Computed values

| compound | space group | system | method | IP [eV] |
|---|---|---|---|---|
| zinc selenide | - | (10-10) film, ~10 Å thick | PBE | 5.6 |
| monoclinic gallium(III) oxide | - | (1 0 0) surface, t_film = 6.1 Å | PBE | 7.0 |
| monoclinic hafnia | P21/c | (0 0 1) surface, t_film = 5.2 Å | TPSS | 7.1 |
| Sn4C3Ge | P3m1 | (11-20) surface, t_film = 3.8 Å | PBE | 4.8 |
| vacancy-ordered double perovskite cesium hafnium chloride | - | (1 1 1) surface, t_film = 6.0 Å | optB88-vdW | 7.1 |
| orthorhombic Bi2Se3 | Pnma | sheet, 1 layer | r²SCAN+D3(BJ) | 5.8 |
| MoW2S4Se2 | - | sheet | r²SCAN | 5.8 |
| zircon-type BNbO4 | - | (1 1 0) surface, t_film = 8.7 Å | LDA | 8.2 |